compound	space group	theory	remark	energy relative to the composition-weighted average of Ba2PbO4 and Ba2SnO4 in their I4/mmm forms [meV/atom]
Ba4SnPbO8	Cmmm	SevenNet-l3i5 (machine-learned potential)	doubtful: the cell and its end members may not have kept one structure	1.874